DFT results

formula	case	functional	remark	result
α-cristobalite SiO₂(101) at a surface fluorine density of 4.9 nm⁻²	ligand transfer F* + SiHCl(CH3)2 → Cl* + SiHF(CH3)2, which hands Cl to a top Si atom (originally bonded to 3 O and 1 F), A = 1.63 nm² per surface cell	rev-vdW-DF2//r2SCAN+rVV10	r2SCAN+rVV10 missed its lab check on barriers	activation barrier (from the adsorbed state) 1.78 eV; transition-state energy (relative to the separated reactants) 1.44 eV; reverse barrier (from the adsorbed products) 1.54 eV; overall barrier (largest rise from any state to a later one, desorption included) 1.78 eV
Si(111) with one H bonded to every outermost Si atom	etch step (*Si)SiCl3 + Cl2(g) → *SiCl + SiCl4(g) (Cl2 breaking the last Si-Si back bond), A = 1.15 nm² per surface cell	HSE06-D3(BJ)//r2SCAN+rVV10 with a ωB97M-V cluster correction	r2SCAN+rVV10 missed its lab check on barriers; a lower path may exist	activation barrier (from the adsorbed state) 1.69 eV; transition-state energy (relative to the separated reactants) 1.42 eV; reverse barrier (from the adsorbed products) 4.86 eV; overall barrier (largest rise from any state to a later one, desorption included) 1.69 eV
otherwise H-passivated Si(001)-2×1 surface	reaction NH3(g) → NH2* + H* (dissociative adsorption) at the two atoms of one dimer (bare Ge and bare Ge), lateral cell area of 2.36 nm²	ωB97M-V//r2SCAN+rVV10	r2SCAN+rVV10 missed its lab check on barriers	activation barrier (from the adsorbed state) 1.41 eV; transition-state energy (relative to the separated reactants) 0.19 eV; reverse barrier 1.53 eV
bare α-Al2O3(0001)	etch step CH3Cl(g) → CH3 (on 1 O) + Cl (on 1 Al) (CH3Cl breaking its C-Cl bond), 1.37 nm² cell	RPBE//r2SCAN+rVV10	not checked against measurements	activation barrier (from the adsorbed state) 1.26 eV; transition-state energy (relative to the separated reactants) 0.91 eV; reverse barrier 1.94 eV
H-precovered Si(001)-(2×1), reaction site excepted, with one P atom as the nearest non-bonded top-layer neighbour of like type	reaction Si2H6(g) → SiH3* + SiH3* (dissociative adsorption) at the two atoms of one dimer (bare Si and bare Si), bare P (no H), cell area 2.36 nm²	RPBE//r2SCAN+rVV10	r2SCAN+rVV10 missed its lab check on barriers	activation barrier (from the adsorbed state) 0.54 eV; transition-state energy (relative to the separated reactants) 0.64 eV; reverse barrier 2.56 eV; overall barrier (largest rise from any state to a later one) 0.64 eV
amorphous Si₃N₄ with 4.3 × 10¹⁴ F/cm² and 4.3 × 10¹⁴ NH/cm²	reaction Ru(tmm)(CO)3 → Ru(tmm)(CO)2* + CO (Ru(tmm)(CO)3 = tricarbonyl(trimethylenemethane)ruthenium), slab cell with a surface area of 1.16 nm²	ωB97M-V//r2SCAN+rVV10	r2SCAN+rVV10 missed its lab check on barriers; its edge-sharing tetrahedra may be unusually reactive; one patch of a glass that a learned potential made; the slab has a lower form	activation barrier (from the adsorbed state) 2.10 eV; transition-state energy (relative to the separated reactants) 1.37 eV